First-principles data

r2SCAN meta-GGA predicts that a neutral Ag-on-La antisite in CaLaAgSe3 (space group Cmcm) (36-atom cell) (remark: doubtful: the cell's symmetry or starting geometry may have kept it from a lower structure) has a computed widest gap in the density of states around EF of 1.365 eV and a computed electronic gap between occupied and empty levels of 0.173 eV.
DFT (PBEsol) gives a vanadium atom occupying a tungsten lattice site in cubic WCr (space group No. 221) (12.5% V) a density of states N(E) averaged over approximately EF ± 0.4 eV of 0.570 states/eV per atom.
r2SCAN meta-GGA gives the (10-10) face of trigonal Ti2V4W3 (space group No. 164) (11.3 Å film) a density of states N(E) averaged over approximately EF ± 0.2 eV of 1.429 states/eV per atom.
r²SCAN+rVV10 predicts that monoclinic Ru4Co3Ir5 (space group No. 5) has a density of states N(E) averaged over approximately EF ± 0.4 eV of 1.022 states/eV per atom, a spin polarisation of the electronic states near the Fermi level of -12.42 % and a largest on-site spin moment of 1.709 μB.
DFT-LDA gives the (100) face of orthorhombic LaAuZn2Si (space group No. 44) (12.7 Å film) a density of states N(E) averaged over approximately EF ± 0.2 eV of 0.488 states/eV per atom.
mBEEF predicts that the (11-20) surface of La6Co2Ni (space group P-31m) (10.3 Å film) (remark: doubtful: it includes the strain energy of another functional's geometry) has a surface energy γ of 0.75 J/m2.
DFT (PBEsol) gives the (100) face of orthorhombic Ba2HgSbBi (space group No. 36) (4.9 Å film) an IP of 2.74 eV.
r2SCAN meta-GGA gives a neutral indium vacancy (site 2 of 2) in tetragonal In3BiTe4 (space group No. 139) (32-atom cell, from the pure elements) an energy of formation of 0.26 eV.
HSE06 hybrid DFT predicts that monoclinic La2WO6 (space group No. 14) has an a of 5.637 Å, a b-axis length of 6.110 Å and a c-axis length of 9.479 Å.
PET-OMAD-S (machine-learned potential) gives trigonal Sc2HfIr2 (space group No. 164) a mean atomic volume of 19.3 Å3/atom.
DFT-LDA gives the (010) face of monoclinic Ba2AgCu (space group No. 11) (9.3 Å film) (remark: doubtful: it includes the strain energy of another functional's geometry) a surface energy γ of 0.82 J/m2.
rev-vdW-DF2 predicts that orthorhombic Ge4SSe3 (space group No. 36) has a mean atomic volume of 22.9 Å3/atom.
SG4 predicts that a neutral Mo vacancy in TiMoAlN (space group P-3m1) (32-atom cell, from the pure elements) (remark: doubtful: it includes the strain energy of another functional's geometry) has an energy of formation of 0.68 eV.
PET-OMat-S (machine-learned potential) gives V4CrMn (space group P4/mmm) a mean atomic volume of 12.5 Å3/atom.
r²SCAN+D3(BJ)-ATM predicts that the (100) face of tetragonal CaGa4 (space group No. 139) (8.6 Å film) has a density of states N(E) averaged over approximately EF ± 0.2 eV of 0.376 states/eV per atom.
DFT (PBEsol) predicts that the (001) surface of VSnS4 (space group P21/c) (6.2 Å film) has a largest on-site spin moment of 0.839 μB.
HSE06+D3(BJ) gives a sulfur atom occupying a selenium lattice site (site 2 of 2) in hexagonal niobium(IV) selenide (space group No. 194) (1 in 32) (remark: doubtful: the cells may differ in a second way, such as a distortion that only some of them made, so their differences needn't come from the stated change) a density of states N(E) averaged over approximately EF ± 0.4 eV of 0.428 states/eV per atom.
PET-MAD-S 1.6 (machine-learned potential) gives the (11-20) face of hexagonal Ti4GaC2Se (space group No. 187) (4.7 Å film) a surface energy γ of 2.23 J/m2.
PBEsol+DMFT gives Ni substituting for Fe in L12 FePd3 (space group Pm-3m) (25% Ni) a largest screened d-shell local moment in the paramagnetic phase of 2.994 μB and a maximum equal-time d-shell moment of 3.105 μB.
DFT-LDA gives tetragonal Cd2Hg2SeTe3 (space group No. 115) an incompressibility of 48 GPa.
HSE06 hybrid DFT gives the (110) surface of ScZr5Zn4 (space group P4/mmm) (9.2 Å film) a computed Eg of 0.00 eV.
HSE06 hybrid DFT gives neutral antisite silicon on the cobalt sublattice in tetragonal SrCoSi (space group No. 129) (24-atom cell, from the pure elements) (remark: doubtful: it includes the strain energy of another functional's geometry) an energy of formation of 0.91 eV.
r2SCAN meta-GGA gives the (0001) face of rhombohedral Ta2Nb5 (space group No. 166) (13.3 Å film) an average nearest-neighbor distance ⟨dNN⟩ of 2.732 Å, a distance between the top and bottom atomic planes of the slab of 11.66 Å and a shortest interatomic distance of 2.566 Å.
DFT (PBEsol) predicts that the (100) face of tetragonal CsGdTe4 (space group No. 125) (13.5 Å film) has a surface energy γ of 0.39 J/m2.
DFT (PBEsol) gives Sb substituting for Sn in TmPd2Sn (space group Fm-3m) (1 in 8) an a of 6.669 Å, a mean dopant-site bond length (CN = 8) of 2.921 Å and a volume change per atom of 0.051 %.
r2SCAN meta-GGA predicts that the (110) face of tetragonal CoPtNi2Al2 (space group No. 99) (4.0 Å film) has a density of states N(E) averaged over approximately EF ± 0.2 eV of 0.614 states/eV per atom, a spin polarisation of the electronic states near the Fermi level of -7.41 % and a largest on-site spin moment of 1.883 μB.
DFT (PBEsol) gives a neutral scandium vacancy (site 2 of 2) in trigonal YSc4InN6 (space group No. 164) (36-atom cell) (remark: doubtful: the moment doesn't fit the electron count, so bands are partly filled on this k-mesh) a computed widest gap in the density of states around EF of 0.732 eV and a computed electronic gap between occupied and empty levels of 0.000 eV.
HSE12 gives orthorhombic Zr3NbTa2Au4 (space group No. 38) a density of states N(E) averaged over approximately EF ± 0.4 eV of 0.553 states/eV per atom and an enthalpy of mixing ΔH_mix from the I4/mmm end members Nb2TaAu2 and Zr2TaAu2 of -0.154 meV atom⁻¹.
HSE06 hybrid DFT predicts that the (100) face of tetragonal MgLaSn (space group No. 139) (9.1 Å film) has a vacuum work function of 3.44 eV.
SevenNet-0 (machine-learned potential) predicts that orthorhombic TiTaCr (space group No. 74) has a mean atomic volume of 15.5 Å3/atom.
optB88-vdW gives the (100) face of orthorhombic PtSnSe (space group No. 29) (12.5 Å film) a vacuum work function of 4.85 eV.
HSE06 hybrid DFT predicts that the (11-20) surface of BaIrGeO6 (space group P312) (7.7 Å film) (remark: not the ground state) has a computed Eg of 1.43 eV.